DFT results

When NdFe2Ge2 (I4/mmm) is calculated with r2SCAN, the average Bader charge of Nd is 1.50 e, the average Bader charge of Fe is 0.19 e and the average Bader charge of Ge is -0.94 e. We ran r2SCAN+rVV10 on Sr11Bi10 (I4/mmm) and found that its average Bader charge of Sr is 1.36 e and its average Bader charge of Bi is -1.50 e. We ran r2SCAN on V6FeIr (Amm2) and found that its average Bader charge of V is 0.51 e, its average Bader charge of Fe is -0.86 e and its average Bader charge of Ir is -2.22 e. We ran r2SCAN on Y2RhAl8 (P4/mmm) and found that its average Bader charge of Y is 1.30 e, its average Bader charge of Rh is -4.41 e and its average Bader charge of Al is 0.23 e. We ran r2SCAN+rVV10 on BaLa5Sb6 (C2/m) and found that its average Bader charge of Ba is 1.27 e, its average Bader charge of La is 1.60 e and its average Bader charge of Sb is -1.54 e. We ran r2SCAN+rVV10 on CsCdSnCl5 (C2/c) and found that its average Bader charge of Cs is 0.88 e, its average Bader charge of Cd is 1.17 e, its average Bader charge of Sn is 1.37 e and its average Bader charge of Cl is -0.68 e. We ran r2SCAN on Y6Pd2Si (P-62m) and found that its average Bader charge of Y is 1.28 e, its average Bader charge of Pd is -2.44 e and its average Bader charge of Si is -2.79 e. We ran r2SCAN on La6Au3N2 (I4/mmm) and found that its average Bader charge of La is 1.51 e, its average Bader charge of Au is -1.84 e and its average Bader charge of N is -1.76 e. When Ba2Au (P-3m1) is calculated with r2SCAN+rVV10, the average Bader charge of Ba is 0.82 e and the average Bader charge of Au is -1.64 e. When CsCd2InBr8 (P-1) is calculated with r2SCAN+rVV10, the average Bader charge of Cs is 0.87 e, the average Bader charge of Cd is 1.07 e, the average Bader charge of In is 1.53 e and the average Bader charge of Br is -0.57 e. When RbNpI2Br6 (P-1) is calculated with r2SCAN+rVV10, the average Bader charge of Rb is 0.87 e, the average Bader charge of Np is 2.14 e, the average Bader charge of I is -0.03 e and the average Bader charge of Br is -0.49 e. When Mg2TcN3 (P-1) is calculated with r2SCAN, the average Bader charge of Mg is 1.71 e, the average Bader charge of Tc is 1.71 e and the average Bader charge of N is -1.71 e.